Simulation summary

r²SCAN+rVV10 with HSE06 band edges gives tetragonal Ti5Si4 (001)/SiO2 (001) [I-42d] (remark: this method failed a lab check: a barrier's change between two metals on one substrate) a Schottky barrier Φn of 2.07 eV and a Schottky barrier Φp of 5.75 eV.

r²SCAN with HSE06 band edges predicts that Pt3Ga on AlAs(110) (remark: this method failed its lab check) has a Schottky barrier Φn of 0.72 eV and a Schottky barrier Φp of 1.27 eV.

r²SCAN+rVV10 with HSE06 band edges gives lithiophosphate-structured Li3PO4 (110) with a Pb (111) overlayer a Schottky barrier Φn of 4.64 eV.

r²SCAN+rVV10 with HSE06 band edges gives Pmmn TaNi3(001) on P63/mmc WS2(0001) (remark: this method failed a lab check: a barrier's change between two metals on one substrate) a Schottky barrier Φn of 0.70 eV and a Schottky barrier Φp of 0.80 eV.

r²SCAN+rVV10 with HSE06 band edges predicts that the Bi (01-12)/arsenene monolayer contact (remark: this method failed a lab check: a barrier's change between two contacts, against spectra) has a Schottky barrier Φn of 0.707 eV and a Schottky barrier Φp of 1.397 eV.

r²SCAN with HSE06 band edges gives the Nb3Au2/3C-SiC (001) metal-semiconductor junction (remark: this method failed its lab check) a Schottky barrier Φn of 0.54 eV and a Schottky barrier Φp of 1.69 eV.

r²SCAN+rVV10 with HSE06 band edges gives Fm-3m Au(100) on P213 RuSi(100) (remark: this method failed a lab check: a barrier's change between two metals on one substrate) a Schottky barrier Φn of 0.43 eV and a Schottky barrier Φp of 0.27 eV.

r²SCAN with HSE06 band edges predicts that the Sb/SiGe (110) metal-semiconductor junction has a Schottky barrier Φn of 0.63 eV and a Schottky barrier Φp of 0.40 eV.